Simulation summary

When H substituting for O (site 2 of 3) in Ba2WO3F4 [Cc] (1 in 12) is calculated with PBEsol, the energy of substitution is 4.19 eV. We ran HSE06 on YNi2Al2 [I4/mmm, tetragonal] and found that its calculated energy band gap is 0.00 eV. We ran r2SCAN on the (110) Fe4Pt surface [I4/m, tetragonal] (13.8 Å thick layer) and found that its mean nearest-neighbor separation is 2.481 angstrom, its film thickness t from the outermost nuclear positions is 13.03 angstrom and its shortest nearest-neighbor distance is 2.402 angstrom. We ran SOGGA on Zn incorporated on the Ga sublattice (ZnGa) in BiGaO3 [P21/c, monoclinic] (1 out of 8) and found that its calculated widest gap in the density of states around EF is 2.708 eV and its calculated electronic gap between occupied and empty levels is 0.286 eV. When TaNb3N4O4 [Cm, monoclinic] is calculated with LDA, the volume per atom is 13.2 A^3/atom. When the (110) InGaSb2 surface [I-42d, tetragonal] (6.7 Å thick layer) is calculated with HSE03, the calculated energy band gap is 0.53 eV. As measured, bulk Ga0.5In0.5Sb (alloy, F-43m) has a band gap of 0.34 eV. When Ta2Ti2Cu3 [P3m1, trigonal] is calculated with HSE06, the volume per atom is 14.9 A^3/atom. We ran BEEF-vdW on the (100) surface of RuRhCo [I4mm] (9.2 Å film) (remark: doubtful: it includes the strain energy of another functional's geometry) and found that its surface energy is 2.49 J/m².